Task: estimate the LDA result for Mn2AlGaN (P4/mmm).
Answer: N(E) within ~0.2 eV of E_F 0.951 states/eV per atom, spin polarization around the Fermi energy -20.05 % and maximum local spin moment 1.648 μ_B

Q: What does WC give for FePb (P6/mmm) (spins parallel)?
A: The N(E) within ~0.2 eV of E_F is 0.697 states/eV per atom, the spin polarization around the Fermi energy is -28.73 % and the maximum local spin moment is 2.490 μ_B.

Q: What does r²SCAN give for Ir4Sb4SeS3 (R3)?
A: The average volume per atom is 19.1 Å^3/atom.

Q: What does evGW0@PBEsol give for SnBrI (Pnma)?
A: The theoretical smallest direct gap is 3.393 eV.

Q: What does PET-MAD-S 1.6+D3(BJ) (machine-learned potential) give for SiCl3 (R-3) (-2.4% biaxial strain in the (0001) plane)?
A: The average volume per atom is 27.4 Å^3/atom.

Q: What does PBEsol give for Ag3VF7 (Cm)?
A: The ρ is 5.452 g/cm3, the average nearest-neighbor distance is 1.969 Å, the cell parameter a is 8.688 Å, the unit-cell edge length b is 7.103 Å, the unit-cell parameter c is 5.953 Å and the interaxial angle β in the conventional cell is 122.7 °.

Q: What does r²SCAN give for Na2SnBrI3 (I4mm) (at 6 GPa)?
A: The average volume per atom is 33.6 Å^3/atom.

Q: What does LDA give for Ca4Zn2N2BiSb (P4/mmm) (+4.5% shear strain between [001] and [110])?
A: The N(E) within ~0.2 eV of E_F is 0.117 states/eV per atom.

Q: What does SevenNet-l3i5 (machine-learned potential) give for Pd7Au2 (P-31m)?
A: The G_H is 41.87 GPa, the Young's modulus (Voigt–Reuss–Hill average) is 115.5 GPa, the elastic stiffness constant C11 is 228.7 GPa, the elastic stiffness constant C12 is 130.2 GPa, the elastic stiffness constant C13 is 119.0 GPa and the elastic stiffness constant C33 is 247.4 GPa.

Task: estimate the PET-OMat-S (machine-learned potential) result for V3CuN (Pm-3m) (remark: without LO-TO splitting).
Answer: highest Γ-point phonon frequency 757 cm^-1

Task: estimate the PET-OMat-S (machine-learned potential) result for ZrNbMnFe (F-43m).
Answer: G_H 73.47 GPa, Young's modulus (Voigt–Reuss–Hill average) 193.7 GPa, elastic stiffness constant C11 334.7 GPa, elastic stiffness constant C12 99.50 GPa, elastic stiffness constant C44 53.12 GPa and polycrystalline Poisson's ratio ν (Hill average) 0.319

Q: What does r²SCAN give for ordered Ge0.5Sn0.5HfC (I-4m2)?
A: The N(E) within ~0.2 eV of E_F is 0.386 states/eV per atom.